Simulation summary

perovskite CaTiO3 with 1 Al for Ti and 1 interstitial H in 8 formula units, lowest arrangement found, stress-free, space group P1, pseudocubic axes a ≤ b ≤ c, single domain at 0 K and fixed strain | LDA (remark: the same calculation in r2SCAN+rVV10 missed its lab check; the cell is polar, so this may be a frozen ferroelectric's response; r2SCAN+rVV10 overestimates undoped CaTiO3's permittivity) | minimum eigenvalue of the total (electronic + ionic) dielectric tensor 73.4 | principal static dielectric constant ε2 (ε1 ≤ ε2 ≤ ε3) 99.9 | largest principal component of the total (electronic + ionic) static dielectric tensor 113
one Zr atom on unsupported monolayer h-BN with a hole formed by removing one N and its three neighbours, its 6 rim atoms replaced with O | RPBE on r2SCAN+rVV10 geometries (remark: the same calculation in r2SCAN+rVV10 missed its lab check) | binding energy at the most stable site, relative to the free atom (positive = bound) 0.72 eV | lowest-energy-site energy with respect to an adatom on the pristine monolayer -0.26 eV
a-InGaZnO₄ (low density, 4.75 g/cc), Zn atom (bonded to 4 O at 1.87 to 2.14 Å), defect-free, melt-quenched sample 4 | r2SCAN with semicore states (remark: such values missed their lab check; a learned potential made the glass) | ⁶⁷Zn NMR quadrupolar coupling parameter C_Q 36.1 MHz
one Hf atom on free-standing pristine monolayer 1T-HfS2 | rev-vdW-DF2 on r2SCAN+rVV10 geometries (remark: the same calculation in r2SCAN+rVV10 missed its lab check; may not be converged) | binding energy at the most stable site, relative to the free atom (positive = bound) 4.92 eV | ETS − E_free atom for penetration through the sheet -2.54 eV
gas-phase reaction Al(C2H5)2Br → Al(C2H5)(CH2)Br + CH3 | rev-vdW-DF2//PBE0-D3(BJ) (remark: not checked against measurements) | 298 K enthalpy of reaction 342.9 kJ/mol
amorphous indium gallium oxide with an atomic In:Ga ratio of 3:1, O atom (bonded to 1 In and 2 Ga at 1.82 to 2.25 Å), defect-free, melt-quenched sample 2 | r2SCAN (remark: such values missed their lab check; a learned potential made the glass) | ¹⁷O QCC (C_Q) 5.27 MHz | EFG asymmetry parameter η 0.55
N₂H₄ adsorbed on the N-terminated (101̄1) surface of ε-TaN | optB88-vdW//rev-vdW-DF2 (remark: the same calculation in rev-vdW-DF2 missed its lab check on binding energies) | harmonic ΔG_ads at 200 °C, 10 Pa -0.73 eV | harmonic ΔG_ads at 300 °C, 10 Pa -0.47 eV | harmonic ΔG_ads at 400 °C, 10 Pa -0.20 eV
gas-phase ion-pair formation e⁻ + Te(tBu)F → TeF⁻ + tBu⁺ + e⁻ | CCSD(T)//ωB97X-D3(BJ) (remark: not checked against measurements) | thermochemical threshold at 0 K 6.85 eV
RuAl in Pm-3m, step along [001] on the (110) surface, unreconstructed, one layer high | RPBE on rescaled PBEsol geometries (remark: not checked against measurements; fitted to a few narrow terraces) | step interaction parameter A (E_int/L = A/w² for step length L and terrace width w) 717 meV Å
CuAl2 in I4/mcm, free-standing 0.99 nm thick (110) film, 9 atomic layers, both faces Al-terminated and cut 1.35 Å above the next Al layer, with 4.9 O atoms/nm² adsorbed in an ordered layer on the top face, 300 K, current along [001] | r2SCAN (remark: not checked against measurements) | ballistic conductance per unit width at E − EF = -0.2 eV 7.11 G₀/nm | ballistic conductance per unit width at E − EF = -0.1 eV 7.58 G₀/nm | ballistic conductance per unit width at E − EF = +0.1 eV 7.22 G₀/nm | ballistic conductance per unit width at E − EF = +0.2 eV 6.48 G₀/nm
Cl on the Si site at the (110) twin boundary in MnP-type NiSi, on a Si site at a distance of 1.0 Å from the grain boundary plane, 1 solute atom per 0.68 nm² of boundary | r2SCAN (remark: not checked against measurements) | E_seg relative to a substitutional site in bulk NiSi (negative if bound) -0.27 eV
CCHCHCC(ads) → CCHCHC(ads) + C(ads) on Rh(211) | optB88-vdW//rev-vdW-DF2 (remark: not checked against measurements) | reaction energy relative to isolated adsorbed species, without coadsorbate interactions -0.18 eV
gas-phase diatomic PtF dissociating to Pt + F | PBE0-D3(BJ)//ωB97X-D3(BJ) (remark: not checked against measurements; a ground state's spin is unsure) | bond dissociation energy (BDE) at 0 K 3.43 eV
bare siloxane-terminated α-quartz SiO₂(0001), reaction H2O → OH* + H* (dissociative adsorption), slab area 1.44 nm² per cell | HSE06-D3(BJ)//r2SCAN+rVV10 with a CCSD(T) cluster correction (remark: r2SCAN+rVV10 missed its lab check on barriers; may be largely strain; the products lie above the transition state; the saddle covers only part of the step) | transition-state energy above the adsorbed reactants 1.77 eV | ΔE‡ relative to separated reactants 1.59 eV
NH/Ge(100) adsorption system, bare p(2×2) substrate with buckled dimers, molecular adsorbate, areal density 0.78 nm⁻² | HSE06-D3//r2SCAN+rVV10 (remark: the same calculation in r2SCAN+rVV10 missed its lab check; at best metastable, as a reacted form is lower in r2SCAN+rVV10) | ΔE_ads (negative means binding) -3.63 eV
amorphous organosilicate dielectric (SiCOH) averaging 0.33 methyl groups per silicon atom (simulated as Si₃₀C₁₀O₅₅H₃₀), reaction Si-CH3 + H2 → Si-H + CH4 of one molecule with one Si-CH3 bond, transition structure for one typical scissile bond (originally 1.83 Å), attack at Si bearing 3 O and 1 C, leaving-group C attached to 3 H and 1 Si at 109°, 111° and 113° to the intact bond | r2SCAN+rVV10 (remark: the glass is a bond-switching model; other bonds change too) | net Bader charge of the silicon atom under attack 3.18 e | q_Bader(leaving C) -0.52 e | Bader charge of the molecule-derived attacking H -0.55 e | Bader charge of the transferred hydrogen 0.14 e
amorphous Ga2O3, Ga atom (bonded to 4 O; 2.39 Å from the defect) at an O vacancy holding two H (charge +2; as one H on metal and a hydroxyl; the missing O was bonded to 3 Ga; nearest metals Ga at 1.8 Å, Ga at 1.8 Å, Ga at 2.6 Å, Ga at 3.1 Å and Ga at 3.5 Å) | HSE06 on r2SCAN geometries (remark: such values missed their lab check; a learned potential made the glass) | gallium-71 quadrupolar coupling C_Q -20.5 MHz
SiH₃ adsorbed on Cl-precovered Mo(110) with 5.3 Cl atoms per nm², cell cross-section 1.12 nm^2 | rev-vdW-DF2 (remark: this method missed its lab check on clean surfaces; the layer rearranges into a higher form than its reference, and a lower one may exist) | energy of formation from SiH₄(g) and H₂(g) -1.59 eV | coverage-induced change in adsorption energy from the clean surface (positive if weaker) 0.52 eV
cubic CeO₂ in Fm3̄m, #225, fluorite lattice, pulled along [110], free to deform laterally and in shear | RPBE (remark: past the first instability in r2SCAN) | true stress σ at a tensile strain of 30% 12.1 GPa
the gas-phase dissociative electron attachment e⁻ + MePO3H2 → PO(OH)2⁻ + CH3, parent molecule: methylphosphonic acid | CCSD(T)//ωB97X-D3(BJ) (remark: not checked against measurements) | thermochemical threshold at 0 K 1.57 eV
gas-phase dissociative ionization e⁻ + SbMe2(NHMe) → SbMe(NHMe) + CH3⁺ + 2 e⁻ | CCSD(T)//ωB97X-D3(BJ) (remark: not checked against measurements) | thermochemical threshold at 0 K 12.27 eV
gaseous RuF3⁻, quintet, anion of: ruthenium trifluoride | PBE0-D3(BJ)//ωB97X-D3(BJ) | electronic energy difference (triplet minus quintet) 0.25 eV
ionizing electron–Fe(C₄H₆)(CO) collision producing Fe(C₄H₆) + CO⁺ + 2e in the gas phase, ligand: butadiene | r2SCAN-D4//ωB97X-D3(BJ) (remark: not checked against measurements) | thermochemical threshold at 0 K 16.03 eV
3C-SiC in F4̄3m, #216, Ag_Si center, neutral defect with 3 unpaired electrons | PBEsol (partly with r2SCAN force constants) + T-matrix (remark: not checked against measurements; leaves out scattering by the defect's spin or reorientation; from a small supercell, whose images affect the defect strongly) | phonon frequency at the scattering resonance 3.6 THz
metathesis reaction SiBr₄ + Si₂H₆ → SiHBr₃ + SiH₃SiH₂Br in the gas phase | ωB97X-D3(BJ) | interatomic distance R(Si-H) of the newly created bond in the first product 1.47 Å | MBO of the newly formed Si–H bond in product 1 0.94 | net atomic charge of Si in the first product by Hirshfeld partitioning 0.28 e | Si-Br bond length in the second product (bond formed by the reaction) 2.23 Å | Mayer bond index for the Si-Br bond formed in the second product 1.11 | Hirshfeld charge q(Si) at the reaction site of product 2 0.22 e
initially bare Si(100), with buckled dimers (p(2×2)), then modified (added Cl: 6.8 per nm²), recoil ejection of SiCl from the surface, kick along the outward normal to the group SiCl as a whole, which has 3 Si-Si bonds to the surface and whose Si lies 1.94 Å below the highest atom, 1.18 nm² cell at 0 K | RPBE on r2SCAN geometries (remark: the same calculation in r2SCAN missed its lab check on differences between elements' cohesive energies) | single-point removal energy of neutral SiCl with no geometry optimization 5.38 eV
gas-phase DEA channel Ir(PF₃)₂ + e⁻ → Ir(PF₃)⁻ + PF₃ | ωB97M-V//ωB97X-D3(BJ) (remark: not checked against measurements; a ground state's spin is unsure) | thermochemical threshold at 0 K 0.41 eV
amorphous Al₂O₃ film surface with an areal OH density of 7.2/nm², GaCl3 adsorbed on a full inhibitor layer of (dimethylamino)trimethylsilane (bound by SiMe3(NMe2) + H* → SiC3H9* + C2H7N; 2.7 per nm²), simulation cell cross-section 1.11 nm² | transition-state theory on optB88-vdW//r2SCAN+rVV10 (remark: not checked against measurements; one patch of a glass that a learned potential made; the slab has a lower form; with estimated vibrations) | Arrhenius activation energy of molecular desorption at 250 °C 1.30 eV | decadic logarithm of the molecular desorption rate constant in s⁻¹ at 150 °C 2.6 | decadic logarithm of the molecular desorption rate constant in s⁻¹ at 250 °C 5.6 | decadic logarithm of the molecular desorption rate constant in s⁻¹ at 350 °C 7.5
bare (110) face of NiAl, C atom (in CH3; bonded to 3 H, and to Al and 2 Ni of the surface) of reacted InMe3 (split into C2H6In (on Al and Ni) and CH3 (on Al and Ni)), θ = 1.08 nm⁻² | RPBE ΔSCF on r2SCAN+rVV10 geometries (remark: its lab check passed, but had no case like this; other products may be lower) | C 1s core-level binding energy (CLBE, Fermi-level reference, aligned to one measured peak) 284.09 eV
cyclo[C(CH(CH3)2)CH2CH2CH(CH3)CHCH] adsorbed on Ru(10-11) | rev-vdW-DF2 | d(C_ads–Ru_surf), shortest 2.15 Å | d(H_ads–Ru_surf), shortest 1.88 Å | maximum C–C bond distance in the adsorbate 1.54 Å | maximum C–H bond distance in the adsorbate 1.20 Å
second transition state in the aqueous cleavage of the Si-O bond of Si(CH3)(OH)2-OSi(OH)3 (a cluster model of a low-k organosilicate) by HF2⁻, 3 further explicit waters, etchant at 1 mol/L, associative path; at this point: H transfer | B3LYP-D4/C-PCM | Si–O(leaving group) distance 1.910 Å | magnitude of the imaginary wavenumber 219 1/cm
lead interstitial in amorphous Si₃N₄, q = +2, average of the lowest-energy sites of the cells | r2SCAN (remark: this method missed its lab check; a learned potential made the glass; the guest binds to a flaw of the glass in some cells) | distance between Pb and the closest atom 2.33 Å